Computed values

r²SCAN predicts that TlPu(AsO4)2 (C2/m) has an effective mass of holes at 14° to the c-axis of 2.2 m0, a hole effective mass at 14° from the a* axis of 3.9 m0 and an effective mass of holes in the b direction of 6.5 m0.

r2SCAN+rVV10 predicts that SrHI2 (C2/m) has a hole effective mass at 6° from the a* axis of 0.59 m0, an effective mass of holes in the b direction of 1.8 m0 and an effective mass of holes at 6° to the c-axis of 3.2 m0.

r²SCAN predicts that Li2CuW2O8 (P-1) has a hole mass 9° off [1−11] of 1.8 m0, a hole mass 9° off [1−1−1] of 6.7 m0 and a hole mass 5° off [110] of 18 m0.

r2SCAN+rVV10 gives LiSrAcS3 (P21/m) a hole effective mass at 2° from the a* axis of 1.3 m0, an effective mass of holes at 2° to the c-axis of 4.2 m0 and an effective mass of holes in the b direction of 5.1 m0.

r²SCAN gives CdPaPuO6 (P42nm) an in-plane (ab) hole effective mass of 17 m0 and an effective mass of holes in the c direction of 3.5 m0.

r2SCAN+rVV10 gives C15H13MnNO5 (P-1) an effective hole mass along a direction tilted 13° from the normal to the a–b plane of 15 m0 and an effective hole mass along a direction 18° from the a axis of 33 m0.

r2SCAN+rVV10 predicts that Cs3K2InCl6 (C2/m) has an effective mass of holes in the b direction of 2.1 m0 and an effective mass of holes in the c direction of 3.2 m0.

r²SCAN predicts that LiMgScF6 (P42nm) has an in-plane (ab) hole effective mass of 3.5 m0 and an effective mass of holes in the c direction of 4.2 m0.

r²SCAN gives Cs2CePd3F12 (R-3m) an in-plane (ab) hole effective mass of 3.5 m0.

r2SCAN+rVV10 gives HoYAg2Te4 (Cmm2) an effective mass of holes in the c direction of 0.36 m0, a m_h* (∥ a) of 0.49 m0 and an effective mass of holes in the b direction of 0.50 m0.

r2SCAN+rVV10 gives NaLiGaBr3 (P21/m) an effective hole mass along a direction 3° from the a axis of 1.4 m0, an effective mass of holes in the b direction of 2.2 m0 and an effective hole mass along a direction tilted 3° from the normal to the a–b plane of 11 m0.

r²SCAN predicts that BiCmV2O8 (I-4m2) has an in-plane (ab) hole effective mass of 9.2 m0 and an effective mass of holes in the c direction of 3.5 m0.

r²SCAN predicts that ThOSe (P4/nmm) has an in-plane (ab) hole effective mass of 0.43 m0 and an effective mass of holes in the c direction of 0.88 m0.

r2SCAN+rVV10 gives C8H9BCuF6N4 (P4/nbm) an in-plane (ab) hole effective mass of 46 m0 and an effective mass of holes in the c direction of 0.74 m0.

r2SCAN+rVV10 gives BaTa2Se6 (P-31m) an in-plane (ab) hole effective mass of 1.2 m0 and an effective mass of holes in the c direction of 0.36 m0.

r²SCAN gives RbNbO(AsO4)Cl (P4/nmm) an in-plane (ab) hole effective mass of 22 m0 and an effective mass of holes in the c direction of 0.72 m0.

r2SCAN+rVV10 gives PCl3 (Pnma) a m_h* (∥ a) of 1.4 m0, an effective mass of holes in the c direction of 1.6 m0 and an effective mass of holes in the b direction of 6.3 m0.

r²SCAN gives NaLiReCl6 (P-31c) an in-plane (ab) hole effective mass of 5.5 m0 and an effective mass of holes in the c direction of 9.9 m0.

r²SCAN gives Th2TaNbN6 (P21/c) an effective mass of holes in the b direction of 0.30 m0, an effective hole mass along a direction tilted 2° from the normal to the a–b plane of 0.55 m0 and an effective hole mass along a direction 2° from the a axis of 0.67 m0.

r²SCAN gives Na6GaP3 (P-1) an effective hole mass along a direction 6° from the a axis of 1.3 m0 and an effective mass of holes at 10° to the ac-plane normal of 3.0 m0.

r²SCAN predicts that KVO2(SeO4)·3H2O (P21) has an effective mass of holes in the b direction of 28 m0.

r²SCAN predicts that CaZr2TeO8 (Cmmm) has a m_h* (∥ a) of 2.1 m0, an effective mass of holes in the c direction of 2.5 m0 and an effective mass of holes in the b direction of 2.8 m0.

r²SCAN predicts that EuCN2 (Pnma) has an effective mass of holes in the c direction of 4.5 m0, an effective mass of holes in the b direction of 7.6 m0 and a m_h* (∥ a) of 32 m0.

r²SCAN predicts that 6H-Ba3GdRu2O9 has an in-plane (ab) hole effective mass of 9.3 m0 and an effective mass of holes in the c direction of 14 m0.